DFT results

Formula & Theory & Remark & Thermochemical threshold energy at 0 K [eV] \\
\hline
gas-phase dissociative electron attachment e⁻ + BH(NMe2)2 → B(NMe2)2 + H⁻ & ωB97M-V//ωB97X-D3(BJ) & not checked against measurements & 3.80 \\
the gas-phase dissociative electron attachment e⁻ + MoSF4 → MoF4⁻ + S & B2GP-PLYP-D3(BJ)//ωB97X-D3(BJ) & not checked against measurements & 1.71 \\
gas-phase dissociative electron attachment e⁻ + GaMeI2 → GaMeI + I⁻ & CCSD(T)//ωB97X-D3(BJ) & not checked against measurements & 0.13 \\
the gas-phase dissociative ionization e⁻ + Sn(NEtMe)3 → Sn(NEtMe)2 + NEtMe⁺ (rearranged) + 2 e⁻ & r²SCAN-D4//ωB97X-D3(BJ) & not checked against measurements & 6.13 \\